According to r2SCAN, the K/Si(001) metal-semiconductor junction has an interface energy of 0.140 J/m².